Computed values

At the WC level, the (100) surface of Sc2SbS (space group Pnma) (9.9 Å film) shows a DOS near EF (about ±0.2 eV) of 0.545 states/eV per atom.
According to r²SCAN, a (010) slab of Hg3ZnS4 (space group Cm, monoclinic) (10.1-Å-thick slab) has an ionisation energy of 5.89 eV.
At the r²SCAN level, the (100) surface of Pb4SnSe5 (space group C2/m) (12.4 Å film) shows an ionisation energy of 4.71 eV.
According to PBEsol+D3(BJ), the (100) surface of InAlTe3 (space group P21/c) (12.4 Å film) has a computed minimum direct band gap of 0.917 eV.
At the HSE06 level, a sheet of WSnS2Te2 (space group Cm) (2 layers) (remark: doubtful) shows an E_vac − EF of 5.43 eV.
At the PBEsol level, O_i[0] in BaAu2O2 (space group I4_1/amd, tetragonal) (relative to the pure elements, supercell of 30 atoms) shows an energy of formation of 0.04 eV.
At the HSE06 level, the (001) surface of AgCuF3 (space group Pnma) (11.0 Å film) (remark: doubtful) shows a magnetic moment per atom of 0.20 μB per atom.
According to r²SCAN, Ni_Cu in Sc2Rh5CuB2 (space group P4/mbm, tetragonal) (1 out of 4) has a DOS near EF (about ±0.4 eV) of 0.510 states/eV per atom.